| Formula | Symmetry | Case | Method | Result |
|---|---|---|---|---|
| ordered MgTe0.25Se0.75 | No. 215 | - | DFT-PBEsol | low-frequency dielectric constant 7.5 |
| Bi4AsO4I | No. 12 | +2.25% uniaxial strain parallel to [100] | SevenNet-l3i5 (machine-learned potential) | mean atomic volume 21.3 Å3/atom |
| Si2As3PO14 | No. 1 | +1% isotropic strain within the (001) plane | DFT-PBEsol | hole conductivity effective mass (directional harmonic mean) 2.310 m0; E(ε) − E(0) 1.687 meV atom⁻¹; mean in-plane normal stress in the tension-positive convention 2.927 GPa |
| Co2CuAl | Pmmm | on the lattice of Ta2CuAl | WC | density of states within about 0.2 eV of the Fermi energy 1.117 states/eV per atom; spin polarization ratio near the Fermi energy -61.04 %; highest spin moment of any atom 1.481 μB |